Computed values

formula; symmetry; case; method; result
Zn3Cd2STe4; R3m; (11-20) surface plane, 4.3 Å film; HSE06 hybrid DFT; "mean distance to the closest neighbouring atom 2.530 Å; height difference between the highest and lowest nuclei in the film 3.031 Å; shortest interatomic distance 2.271 Å"
TaHf2S4Se2; C2/m; freestanding sheet, 3 layers; r²SCAN+D3(BJ); "mean distance to the closest neighbouring atom 2.526 Å; z_max − z_min of the atomic positions 15.37 Å; average layer spacing d_avg 6.052 Å"
AlWTi2; Fm-3m; (1 1 0) surface plane, 11.1 Å film; r2SCAN meta-GGA; "mean distance to the closest neighbouring atom 2.685 Å; height difference between the highest and lowest nuclei in the film 8.940 Å; shortest interatomic distance 2.591 Å"
W3Nb2Ta; P4/mmm; (1 1 0) surface plane, 9.1 Å film; r2SCAN meta-GGA; "mean distance to the closest neighbouring atom 2.735 Å; height difference between the highest and lowest nuclei in the film 6.827 Å; shortest interatomic distance 2.709 Å"
iron(II) diphosphate (Fe2P2O7); C2/m; (0 1 0) surface plane, 8.0 Å film; r2SCAN meta-GGA; "mean distance to the closest neighbouring atom 1.616 Å; height difference between the highest and lowest nuclei in the film 6.718 Å; shortest interatomic distance 1.513 Å"
Zn2Sc2O5; P-3m1; (10-10) surface plane, 8.3 Å film; r2SCAN meta-GGA; "mean distance to the closest neighbouring atom 1.995 Å; height difference between the highest and lowest nuclei in the film 7.184 Å; shortest interatomic distance 1.918 Å"
barium hexafluoroplumbate(IV) (BaPbF6); R-3; (11-20) surface plane, 7.4 Å film; r2SCAN meta-GGA; "mean distance to the closest neighbouring atom 2.160 Å; height difference between the highest and lowest nuclei in the film 6.809 Å; shortest interatomic distance 2.059 Å"
Ni4Co2Zr; -; film, in (101) orientation,, about 11 Å thick (on the ordered crystal's own axes), with Pt for the outermost Ni; DFT (PBEsol); "mean distance to the closest neighbouring atom 2.358 Å; z_max − z_min of the atomic positions 9.875 Å; distance from a substituted site to the nearest host atom in the film 2.389 Å"
Ni4Pd; C2/m; (1 0 0) surface plane, 10.8 Å film; DFT (PBEsol); "mean distance to the closest neighbouring atom 2.408 Å; height difference between the highest and lowest nuclei in the film 9.627 Å; shortest interatomic distance 2.332 Å"
Cr3CN; Cmcm; (110) surface, 10.5 Å film; r2SCAN meta-GGA; "mean distance to the closest neighbouring atom 1.922 Å; height difference between the highest and lowest nuclei in the film 9.382 Å; shortest interatomic distance 1.833 Å"
Pb2HgS2I2; C2/m; (010) surface, 6.6 Å film; HSE06 hybrid DFT; "mean distance to the closest neighbouring atom 2.680 Å; height difference between the highest and lowest nuclei in the film 4.978 Å; shortest interatomic distance 2.325 Å"
InCuAg4; P3m1; (11-20) surface plane, 5.9 Å film; r2SCAN meta-GGA; "mean distance to the closest neighbouring atom 2.682 Å; height difference between the highest and lowest nuclei in the film 5.422 Å; shortest interatomic distance 2.459 Å"
NiRhYB2C; I-4m2; (1 0 0) surface plane, 7.2 Å film; r2SCAN meta-GGA; "mean distance to the closest neighbouring atom 1.850 Å; height difference between the highest and lowest nuclei in the film 5.503 Å; shortest interatomic distance 1.450 Å"
Mg4GaSn5; P4/mmm; (110) surface, 7.1 Å film; r2SCAN meta-GGA; "mean distance to the closest neighbouring atom 3.116 Å; height difference between the highest and lowest nuclei in the film 4.857 Å; shortest interatomic distance 3.069 Å"
YBa2S3; C2/m; (0 1 0) surface plane, 18.9 Å film; r2SCAN meta-GGA; "mean distance to the closest neighbouring atom 2.864 Å; height difference between the highest and lowest nuclei in the film 17.36 Å; shortest interatomic distance 2.639 Å"
InZn3; Cmcm; (1 1 0) surface plane, 9.7 Å film; DFT (PBEsol); "mean distance to the closest neighbouring atom 2.653 Å; height difference between the highest and lowest nuclei in the film 7.767 Å; shortest interatomic distance 2.502 Å"
PtRh2Fe; I-4m2; (1 0 0) surface plane, 7.6 Å film; r2SCAN meta-GGA; "mean distance to the closest neighbouring atom 2.610 Å; height difference between the highest and lowest nuclei in the film 5.653 Å; shortest interatomic distance 2.595 Å"
AlCoRhRu; P3m1; (11-20) surface plane, 6.8 Å film; r2SCAN meta-GGA; "mean distance to the closest neighbouring atom 2.461 Å; height difference between the highest and lowest nuclei in the film 5.759 Å; shortest interatomic distance 2.348 Å"
SnF3; Fm-3m; (0 0 1) surface plane, 4.3 Å film; HSE06 hybrid DFT; "mean distance to the closest neighbouring atom 2.026 Å; height difference between the highest and lowest nuclei in the film 3.797 Å; shortest interatomic distance 1.899 Å"
sodium chromate(VI) (Na2CrO4); I-42m; (1 0 0) surface plane, 5.5 Å film; HSE06 hybrid DFT; "mean distance to the closest neighbouring atom 1.796 Å; height difference between the highest and lowest nuclei in the film 4.284 Å; shortest interatomic distance 1.621 Å"
Ge2HfTiO6; R3m; (11-20) surface plane, 11.2 Å film; HSE06 hybrid DFT; "mean distance to the closest neighbouring atom 1.839 Å; height difference between the highest and lowest nuclei in the film 13.87 Å; shortest interatomic distance 1.723 Å"
Cd5S2Se3; I-4m2; (1 0 0) surface plane, 4.2 Å film; HSE06 hybrid DFT; "mean distance to the closest neighbouring atom 2.519 Å; height difference between the highest and lowest nuclei in the film 2.914 Å; shortest interatomic distance 2.453 Å"
Ca2HfIr3; P63/mmc; (10-10) surface, 4.9 Å film; r2SCAN meta-GGA; "mean distance to the closest neighbouring atom 2.713 Å; height difference between the highest and lowest nuclei in the film 3.791 Å; shortest interatomic distance 2.446 Å"
CaMnRuGe2; I-4m2; (100) surface, 4.0 Å film; DFT (PBEsol); "mean distance to the closest neighbouring atom 2.564 Å; height difference between the highest and lowest nuclei in the film 3.212 Å; shortest interatomic distance 2.410 Å"